Calculated properties

Al(CH₃)₃ adsorbed on the Ru(101̄1) surface by detailed balance with unit sticking on r2SCAN+rVV10//rev-vdW-DF2 (remark: the same calculation in rev-vdW-DF2 missed its lab check on binding energies; some starts fell apart, so it may be short-lived) -> lg(k_des/s⁻¹) at T = 200 °C -9.7, lg(k_des/s⁻¹) at T = 300 °C -4.9, lg(k_des/s⁻¹) at T = 400 °C -1.6
Al(N(CH₃)₂)F₂(ads) on Al₃Ti(110) with outermost Al layer by detailed balance with unit sticking on r2SCAN+rVV10//rev-vdW-DF2 (remark: the same calculation in rev-vdW-DF2 missed its lab check on binding energies) -> lg(k_des/s⁻¹) at T = 200 °C -10.3, lg(k_des/s⁻¹) at T = 300 °C -5.4, lg(k_des/s⁻¹) at T = 400 °C -1.9
CO₂ adsorbed on the Co(0001) surface by detailed balance with unit sticking on rev-vdW-DF2 (remark: this method missed its lab check on binding energies) -> lg(k_des/s⁻¹) at T = 200 °C 12.5, lg(k_des/s⁻¹) at T = 300 °C 12.6, lg(k_des/s⁻¹) at T = 400 °C 12.7
Al(CH3CH(CH2)CH3)Cl2 adsorbed on Al-terminated RuAl(100) by detailed balance with unit sticking on RPBE//rev-vdW-DF2 (remark: the same calculation in rev-vdW-DF2 missed its lab check on binding energies) -> lg(k_des/s⁻¹) at T = 200 °C 6.3, lg(k_des/s⁻¹) at T = 300 °C 8.4, lg(k_des/s⁻¹) at T = 400 °C 9.8
BH₂N(CH₃)₂ adsorbed on the Mo(111) surface by detailed balance with unit sticking on RPBE//rev-vdW-DF2 (remark: the same calculation in rev-vdW-DF2 missed its lab check on binding energies) -> lg(k_des/s⁻¹) at T = 200 °C 9.4, lg(k_des/s⁻¹) at T = 300 °C 10.8, lg(k_des/s⁻¹) at T = 400 °C 11.8
RhF₄ adsorbed on the Rh(111) surface by detailed balance with unit sticking on r2SCAN+rVV10//rev-vdW-DF2 (remark: the same calculation in rev-vdW-DF2 missed its lab check on binding energies; the slab's lower magnetic state isn't used) -> lg(k_des/s⁻¹) at T = 200 °C -30.4, lg(k_des/s⁻¹) at T = 300 °C -22.1, lg(k_des/s⁻¹) at T = 400 °C -16.3
SiHCl3 adsorbed on Si/Ti-terminated Ti5Si3(0001) by detailed balance with unit sticking on optB88-vdW//rev-vdW-DF2 (remark: the same calculation in rev-vdW-DF2 missed its lab check on binding energies; the program warned about an electronic state) -> lg(k_des/s⁻¹) at T = 200 °C -10.0, lg(k_des/s⁻¹) at T = 300 °C -5.3, lg(k_des/s⁻¹) at T = 400 °C -2.1
atomic Cl adsorbed on Si-terminated C54-TiSi2(111) by detailed balance with unit sticking on rev-vdW-DF2 (remark: this method missed its lab check on binding energies) -> lg(k_des/s⁻¹) at T = 200 °C -20.5, lg(k_des/s⁻¹) at T = 300 °C -14.5, lg(k_des/s⁻¹) at T = 400 °C -10.3
CpH adsorbed on Ni/Si-terminated NiSi(111) by detailed balance with unit sticking on RPBE//rev-vdW-DF2 (remark: the same calculation in rev-vdW-DF2 missed its lab check on binding energies) -> lg(k_des/s⁻¹) at T = 200 °C 11.3, lg(k_des/s⁻¹) at T = 300 °C 12.7, lg(k_des/s⁻¹) at T = 400 °C 13.6
adsorbed AlClI₂ on the Al-terminated γ-TiAl(110) surface by detailed balance with unit sticking on RPBE//rev-vdW-DF2 (remark: the same calculation in rev-vdW-DF2 missed its lab check on binding energies) -> lg(k_des/s⁻¹) at T = 200 °C 4.4, lg(k_des/s⁻¹) at T = 300 °C 6.6, lg(k_des/s⁻¹) at T = 400 °C 8.1
adsorbed Al(CH₃)₂Cl on Al/Ir-terminated IrAl(110) by detailed balance with unit sticking on optB88-vdW//rev-vdW-DF2 (remark: the same calculation in rev-vdW-DF2 missed its lab check on binding energies) -> lg(k_des/s⁻¹) at T = 200 °C -0.6, lg(k_des/s⁻¹) at T = 300 °C 2.7, lg(k_des/s⁻¹) at T = 400 °C 4.9
NH₃ adsorbate on TaSi₂(101̄2), Si-terminated by detailed balance with unit sticking on optB88-vdW//rev-vdW-DF2 (remark: the same calculation in rev-vdW-DF2 missed its lab check on binding energies) -> lg(k_des/s⁻¹) at T = 200 °C 7.8, lg(k_des/s⁻¹) at T = 300 °C 9.1, lg(k_des/s⁻¹) at T = 400 °C 10.1